Calculated properties

| formula | space group | method | remark | energy of mixing from PbNbO3 and SrNbO3 in the Pm-3m structure [meV/atom] |
|---|---|---|---|---|
| SrPbNb$_2$O$_6$ | Fm$\bar{3}$m, No. 225 | PBEsol | doubtful: the cell and its end members may not have kept one structure | 0.233 |